Calculated properties

Task: estimate the DFT (r2SCAN) result for ordered Sn0.5Ge0.25Si0.25 (space group R3m) ((0001) in-plane biaxial strain of +1.2%).
Answer: calculated VBM–CBM gap 0.00 eV

Task: estimate the DFT (PBEsol) result for Li2TaNbO6 (space group R3) (-2% biaxial strain in the (0001) plane).
Answer: average volume per atom 10.2 Å³ per atom

Q: What does rev-vdW-DF2 give for IrOTe (space group P3m1)?
A: The DOS within ~0.2 eV of EF is 1.098 states/eV per atom and the mean magnitude of the group velocity on the Fermi surface is 2.288 10⁵ m/s.

Task: estimate the DFT-LDA result for ordered AlAs0.75Sb0.25 (space group R3m) (at a pressure of 8 GPa) (remark: without LO-TO splitting).
Answer: maximum zone-center phonon frequency (no LO-TO splitting) 427 cm^-1

Task: estimate the DFT-LDA result for Al3P2As (space group Imm2) ((001) in-plane biaxial strain of +1.6%).
Answer: distance from phosphorus to the furthest atom in its first coordination sphere 2.379 Å and out-of-plane strain normal to (001) -1.694 %

Q: What does PET-OMAD-S (machine-learned potential) give for Hf2CSi (space group R-3m) (sheared by +1.12% between the [11-20] and [0001] axes)?
A: The ΔE vs. the undeformed cell is 0.481 meV/atom and the shear stress component is 0.913 GPa.

Task: estimate the DFT (PBE) result for ZnPtSi2 (space group P-3m1).
Answer: ΔEf -0.20 eV atom⁻¹

Task: estimate the DFT (PBE) result for AgAu7 (space group Pmmm) (+1.5% [001] uniaxial strain).
Answer: average volume per atom 17.9 Å³ per atom

Task: estimate the DFT (PBE) result for beta-quartz SiO2 ((0001) in-plane biaxial strain of -1%).
Answer: ΔE vs. the undeformed cell 1.196 meV/atom and mean in-plane stress (negative in compression) -1.367 GPa

Task: estimate the GLLB-SC result for ordered SnS1.5Te0.5 (space group C2) (at a pressure of 0.5 GPa).
Answer: calculated VBM–CBM gap 2.62 eV

Task: estimate the WC result for TiAl2N3 (space group Pmmn).
Answer: DOS within ~0.4 eV of EF 0.167 states/eV per atom

Q: What does SevenNet-l3i5 (machine-learned potential) give for Cs4KF5 (space group C2/m)?
A: The ΔEf is -2.68 eV atom⁻¹.

Task: estimate the DFT (PBEsol) result for Al2Ga2P3As (space group Pm) ((100) in-plane biaxial strain of +2.4%) (remark: without LO-TO splitting).
Answer: maximum zone-center phonon frequency (no LO-TO splitting) 406 cm^-1

Task: estimate the WC result for AgPtRu2 (space group P3m1) ((0001) in-plane biaxial strain of +1.5%).
Answer: DOS within ~0.4 eV of EF 0.732 states/eV per atom

Q: What does DFT (PBEsol) give for VTaO5 (space group P2/m) ((001) in-plane biaxial strain of +1%)?
A: The distance from oxygen to the furthest atom in its first coordination sphere is 1.968 Å and the out-of-plane strain normal to (001) is -0.432 %.

Q: What does DFT (PBEsol) give for SnAuCuAg (space group F-43m)?
A: The ΔEf is 0.02 eV atom⁻¹.

Task: estimate the DFT (PBE) result for IrRu2TiO8 (space group P2/m) (+1.6% [100] uniaxial strain).
Answer: DOS within ~0.4 eV of EF 0.603 states/eV per atom, ΔE vs. the undeformed cell 1.008 meV/atom and applied uniaxial stress (σ > 0 for tension) 1.960 GPa

Task: estimate the DFT-LDA result for NbScPS2 (space group R3m) ((0001) in-plane biaxial strain of -1.5%).
Answer: DOS within ~0.2 eV of EF 0.417 states/eV per atom

Task: estimate the PET-OMat-S (machine-learned potential) result for In2Sc5N7 (space group C2/m) (ordering with C2/m symmetry, 48% of pairs unlike).
Answer: ΔE relative to the C2/m ordered structure (38% unlike pairs) 5.826 meV/atom

Q: What does DFT (PBEsol) give for NbCoPb (space group F-43m) (+1.5% biaxial strain in the (110) plane) (remark: without LO-TO splitting)?
A: The maximum zone-center phonon frequency (no LO-TO splitting) is 240 cm^-1.

Q: What does r2SCAN+rVV10 give for TiMgGeO5 (space group Amm2) ((010) plane strained biaxially by +2.4%, remaining dimensions unchanged)?
A: The calculated VBM–CBM gap is 3.10 eV.

Q: What does DFT (r2SCAN) give for Mn2LiTe4 (space group Fd-3m) (ferromagnetic)?
A: The DOS within ~0.4 eV of EF is 0.384 states/eV per atom and the largest on-site spin moment is 3.873 μB.

Task: estimate the DFT (PBEsol) result for NiTaSi2 (space group P4/mmm).
Answer: ΔEf -0.34 eV atom⁻¹

Task: estimate the PBE+D3(BJ) result for MoTiSe2S2 (space group P-6m2) ((0001) in-plane biaxial strain of -3%).
Answer: a-axis lattice constant 3.175 Å, unit cell dimension c 12.49 Å, density 5.574 g/cm3, mean nearest-neighbour (NN) spacing 2.458 Å, minimum first-shell coordination distance d_min of Se 2.511 Å and distance from selenium to the furthest atom in its first coordination sphere 2.511 Å

Task: estimate the hybrid DFT (HSE06) result for TiZrSn2O6 (space group Pmm2).
Answer: calculated VBM–CBM gap 2.61 eV

Task: estimate the DFT (r2SCAN) result for a nanosheet of HfSTe.
Answer: CBM depth below vacuum 4.58 eV

Q: What does DFT (PBEsol) give for Zn3Hg2S4Se (space group R3m)?
A: The density is 6.000 g/cm3, the mean nearest-neighbour (NN) spacing is 2.397 Å, the a-axis lattice constant is 3.961 Å, the unit cell dimension c is 49.15 Å and the average distance from the Hg site to its 4 nearest neighbors is 2.514 Å.

Q: What does DFT-LDA give for Sn2Sb2Se5 (space group Cm) (-3% uniaxial strain along [100])?
A: The average volume per atom is 26.4 Å³ per atom.

Task: estimate the DFT (PBE) result for RhPtPb4 (space group I422).
Answer: lowest zone-center optical phonon frequency (negative if imaginary) 53.33 cm^-1

Q: What does MACE-MPA-0 (machine-learned potential) give for Co11Ta5 (space group P4mm)?
A: The incompressibility is 211 GPa.

Q: What does DFT (r2SCAN) give for ordered Na0.5Li0.5S (space group P63/mmc)?
A: The a-axis lattice constant is 4.307 Å, the unit cell dimension c is 9.601 Å, the density is 2.025 g/cm3 and the mean nearest-neighbour (NN) spacing is 2.471 Å.

Task: estimate the DFT (PBEsol) result for Sn2PO4Cl (space group Ama2).
Answer: hole conductivity effective mass (directional harmonic mean) 0.656 m_e